formula & symmetry & case & method & remark & result & observed \\
\hline
ordered NiGe$_{0.5}$Si$_{0.5}$ & Pmm2 & - & MACE-MPA-0 (machine-learned potential) & - & incompressibility 157 GPa & - \\
PtIrGeSi & Pmn21 & (100) surface, 5.4 Å film & PBEsol & - & mean NN distance 2.384 Å; film thickness measured between the outermost atomic centers 3.830 Å; shortest interatomic distance d$_{min}$ 2.349 Å & - \\
Ag$_2$PdP$_2$O$_7$ & C2/c & F incorporated on the O sublattice (site 2 of 4), sublattice concentration 1/14 & PBE & - & lattice parameter a 16.75 Å; lattice parameter b 5.744 Å; lattice parameter c 8.854 Å; average nearest-neighbor distance at the 2-coordinate dopant site 1.850 Å; volume change per atom 3.838 % & - \\
PdSb$_2$ (palladium diantimonide) & C2/c & (001)-oriented surface, t$_{film}$ = 9.0 Å & PBEsol & - & work function 4.51 eV & - \\
GeSb$_2$Se$_4$ & R3m & - & rev-vdW-DF2 & doubtful: the gap is so narrow that the bands may be inverted & m$_h$* (harmonic average over directions) 0.174 m_e & - \\
ordered NbS$_{1.5}$Se$_{0.5}$ & P3m1 & Ta incorporated on the Nb sublattice (site 4 of 4), 25% Ta substitution & r2SCAN+D3(BJ)-ATM & doubtful & electronic density of states near the Fermi level (within about 0.4 eV) 0.646 states/eV per atom & - \\
Pb$_6$CdHgSe$_2$Te$_6$ & Imm2 & - & PBE & - & volume 34.5 A^3/atom & - \\
Al8P4SbAs3 & R3m & - & SevenNet-l3i5 (machine-learned potential) & - & elastic tensor component C$_{44}$ 28.72 GPa; max. Γ phonon freq. (computed cell) 389.4 cm^-1; E$_{mix}$ (ref. Al$_2$PAs and Al$_2$PSb, both R3m) 13.18 meV per atom & - \\
(010)-oriented ZrTi$_2$FeNi$_2$ surface & P2$_1$/m & t$_{film}$ = 6.2 Å & PBE & doubtful: it includes the strain energy of another functional's geometry & surface energy σ 1.98 J m⁻² & - \\
(100)-oriented LaAgCoGe$_2$ surface & I$\bar{4}$m2 & t$_{film}$ = 8.4 Å & PBEsol & - & magnetization M 0.16 μB/atom & - \\
ZnS (zinc(II) sulfide) & - & (10$\bar{1}$0) surface slab, thickness ≈ 10 Å & PBEsol & - & computed E$_g$^dir 2.267 eV & - \\
WMoIrCu$_5$ & Amm2 & - & r²SCAN & - & volume 13.1 A^3/atom & - \\
ordered Sn$_{0.375}$Si$_{0.125}$Ge$_{0.5}$ & P$\bar{4}$3m & - & GFN1-xTB (tight binding) & - & volume 26.7 A^3/atom & - \\
ordered InP$_{0.4}$As$_{0.6}$ & Imm2 & - & PET-OMat-S (machine-learned potential) & - & volume 28.3 A^3/atom & - \\
(110)-oriented cubic cadmium(II) sulfide surface & F$\bar{4}$3m & t$_{film}$ = 18.8 Å & SCAN & - & IP 6.27 eV & CdS (phase not stated): ionisation energy 6.7 eV (single crystal, (110) face, 1x1 surface) \\
RuPdSi4 & R-3m & (11-20) surface, 4.0 Å film & AM05 & doubtful: it includes the strain energy of another functional's geometry & surface energy σ 1.25 J m⁻² & - \\
PdZrWS6 & Cm & sheet, 2 layers & PBE+D3(BJ) & - & mean NN distance 2.403 Å; vertical distance between the top and bottom atoms 9.289 Å; avg. interlayer spacing 5.600 Å & - \\
PbFCl-type lanthanum oxychloride & - & Te incorporated on the Cl sublattice, sublattice concentration 1/8 & SevenNet-0+D3(BJ) (machine-learned potential) & - & ΔE$_{sub}$ 3.20 eV & - \\
In2AlNP2 & P3m1 & - & PBEsol & doubtful & G$_H$ 29.13 GPa; Hill Young's modulus E$_H$ 78.61 GPa; elastic tensor component C$_{11}$ 124.6 GPa; elastic tensor component C$_{12}$ 75.01 GPa; elastic tensor component C$_{13}$ 54.63 GPa; elastic tensor component C$_{33}$ 166.3 GPa & - \\
HfZr3S2Se4Te2 & - & sheet & PET-OMAD-S (machine-learned potential) & - & ΔH$_f$ -1.27 eV atom⁻¹ & - \\
(110)-oriented TiSiGe surface & F222 & t$_{film}$ = 4.2 Å & PBE & doubtful & work function 3.65 eV & - \\
(110)-oriented ordered Ga$_{0.5}$Al$_{0.5}$N surface & P4/mmm & t$_{film}$ = 6.2 Å & PBEsol & - & electron affinity (EA) 3.91 eV & - \\
GeSi$_2$N$_4$ & R3m & - & LDA & - & ε$_s$ 13.0 & - \\
Ga4PAs2Sb & Pm & neutral Sb-on-As antisite (site 1 of 2), under -2.4% of biaxial strain in the (001) plane (on the ordered crystal's own axes), 32-atom cell & PBE & - & average nearest-neighbor outward relaxation at the defect site 0.133 Å; largest displacement magnitude among host-lattice atoms 0.151 Å & - \\
NaLiO$_8$Cl$_2$ & Amm2 & - & SCAN & doubtful: the cell isn't fully relaxed & average electron effective mass 0.67 m_e & - \\
TaNbAl6 & C2/m & neutral Al vacancy (next to 8 Al, 3 Nb and 1 Ta), 24-atom cell, from the pure elements & PET-OMAD-S (machine-learned potential) & - & formation enthalpy 2.13 eV & - \\
IrNiSi2 & - & (010) film, about 12 Å thick (on the ordered crystal's own axes), with Ru for the outermost Ir & PBE & - & mean NN distance 2.319 Å; vertical distance between the top and bottom atoms 10.91 Å; d$_{NN}$ between a substituted site and the rest of the film 2.294 Å & - \\
AgAl & R$\bar{3}$m & - & WC & - & electronic density of states near the Fermi level (within about 0.2 eV) 0.314 states/eV per atom; avg. Fermi velocity v$_F$ 10.34 10⁵ m/s & - \\
TaN (tantalum mononitride) & P$\bar{6}$2m & (10$\bar{1}$1)-oriented surface, t$_{film}$ = 7.3 Å & PBEsol & - & surface energy σ 2.73 J m⁻² & - \\
ZrTiSi$_2$N$_4$O$_2$ & P1 & - & PBEsol & - & volume 14.4 A^3/atom & - \\
TiCo & Pm$\bar{3}$m & - & PBEsol & - & magnetization M 0.32 μB/atom & - \\
ScBSO$_2$ & Cc & - & MACE-MPA-0 (machine-learned potential) & - & ΔH$_f$ -2.43 eV atom⁻¹ & - \\